First-principles data

Task: estimate the HSE06 result for B on Te's site in α-As2Te3 (C2/m) (on the 4i site with 3 As neighbours at a mean 2.80 Å) (remark: this charge state isn't settled).
Answer: r_min(B–As), charge state q = +3 2.02 angstrom, Δr(B) from the lattice site, q = +3 2.65 angstrom, r_min(B–As), charge state q = +1 2.05 angstrom and Δr(B) from the lattice site, q = +1 2.58 angstrom

Task: estimate the DD-RSH-CAM result for a B_Al center in aluminium arsenide (AlAs).
Answer: r_min(B–As), charge state q = 0 2.19 angstrom and Δr(B) from the lattice site, q = 0 0.02 angstrom